Calculated properties

PdTaS2 (space group R-3m) was studied in SOGGA, where its volume per atom equals 16.9 A^3/atom.

ZnCd3Se3Te (space group Pm) ((010) in-plane biaxial strain of -1.6%) was studied in DFT (PBEsol), where its energy difference ΔE with respect to the unstrained lattice equals 3.315 meV/atom and its avg. in-plane stress (+ = tension) equals -1.160 GPa.

Within DFT (r2SCAN), Mg4PAsI2 (space group P2/m) is found to have a ΔHf of -0.94 eV/atom.

Within DFT (PBEsol), CuO (space group P42/mmc) (+4.5% biaxial strain in the (100) plane) is found to have a lowest ω_opt(Γ) (< 0 if imaginary) of 167.6 1/cm.

TaGaO4 (space group C2/m) was studied in DFT (PBEsol) (remark: without LO-TO splitting), where its highest-frequency Γ mode without LO–TO splitting equals 922 1/cm.

Within DFT (PBEsol), LaAuO2 (space group R-3m) (at 8 GPa) is found to have a static dielectric constant κ of 12.0.

Sr2CaSb2 (space group P-3m1) was studied in DFT (LDA), where its polycrystalline shear modulus in the Voigt-Reuss-Hill approximation equals 15.50 GPa, its Young's modulus (Voigt–Reuss–Hill average) equals 40.77 GPa, its elastic stiffness c11 equals 58.76 GPa, its elastic stiffness c12 equals 33.93 GPa and its elastic stiffness c13 equals 23.00 GPa.

Within hybrid DFT (HSE06), orthorhombic ZnSiN2 (space group Pna21) is found to have a computed minimum direct band gap of 5.203 eV.